Calculated properties

At the r2SCAN level, TaNb5Co4Cu2 (I4/mmm) shows a density of states within about 0.4 eV of the Fermi level of 0.975 states/eV per atom and an energy of mixing from Ta3Co2Cu and Nb3Co2Cu in the P4/mmm structure of -4.329 meV/atom.